We ran Boltzmann equation in r2SCAN+rVV10 on chalcopyrite ZnSiSb2 and found that its fractional contribution of intermode tunnelling to κph at T = 300 K from the phonon Boltzmann equation in r2SCAN is 0.62 %, its ratio of largest to smallest principal lattice thermal conductivity at 300 K from the phonon Boltzmann equation at the r²SCAN level is 1.07, its lattice thermal conductivity along the least conductive direction at 300 K (BTE, r2SCAN) is 20.50 W/(m K), its mode-averaged phonon linewidth normalized by frequency at 300 K in r2SCAN with van der Waals corrections is 0.6 % and its isotropic average of the lattice thermal conductivity tensor at 300 K (Boltzmann transport, r2SCAN meta-GGA) is 21.42 W/(m K).